First-principles data

Formula & Space group & Case & Functional & Remark & Result \\
\hline
Ge$_2$Sn$_3$S$_4$Se$_6$ & P3m1, #156 & - & PET-OMat-S+D3(BJ) (machine-learned potential) & - & cell volume per atom 22.9 A^3/atom \\
Ca$_2$Mn$_3$As$_2$O$_2$ & I$\bar{4}$m2, #119 & - & HSE06 & - & net magnetic moment μ 0.53 μ_B/atom \\
Zr$_2$N & P$\bar{3}$1m, #162 & - & rev-vdW-DF2 & doubtful: it includes the strain energy of another functional's geometry & E$_f$ -1.34 eV per atom \\
AgCuZn4 & P4/mmm & - & MACE-MPA-0 (machine-learned potential) & - & lowest optical-branch frequency at the BZ center (negative for an imaginary mode) 84.92 cm⁻¹ \\
RbNa$_2$CuS$_2$ & I4/mmm, #139 & - & GW (G₀W₀@r²SCAN) & - & calculated electronic band gap 3.63 eV \\
ordered In$_{0.5}$Ga$_{0.5}$N & R$\bar{3}$m, #166 & biaxial ε$_∥$ = -0.8%, (10$\bar{1}$0) plane & PBEsol on HSE06 bands+SOC & - & electron mobility averaged over all directions at 300 K 492.9 cm²/(V s); 300 K electron mobility averaged within the strain plane 517.4 cm²/(V s); cross-plane electron mobility (normal to the strained plane, 300 K) 443.9 cm²/(V s) \\
Cd$_2$Zn$_2$S$_3$Te & R3m, #160 & biaxial ε$_∥$ = -1%, (0001) plane & LDA & - & cell volume per atom 23.1 A^3/atom \\
LiZrSe2 & P-3m1 & - & r2SCAN & - & density of electronic states g(E) within roughly 0.4 eV on either side of the Fermi level 0.406 states/eV per atom \\
ordered Si$_{0.375}$Ge$_{0.625}$ & Amm2, #38 & - & GFN1-xTB (tight binding) & without LO-TO splitting & maximum zone-center phonon frequency (no LO-TO splitting) 403 cm⁻¹ \\
SiGe & I212121 & - & GFN1-xTB (tight binding) & - & cell volume per atom 23.1 A^3/atom \\
MoPd$_4$ & R$\bar{3}$m, #166 & - & AM05 & - & density of electronic states g(E) within roughly 0.2 eV on either side of the Fermi level 1.331 states/eV per atom \\
YScAg4 & C2/m & +1% biaxial strain in the (010) plane & r2SCAN & - & lowest optical-branch frequency at the BZ center (negative for an imaginary mode) 75.14 cm⁻¹ \\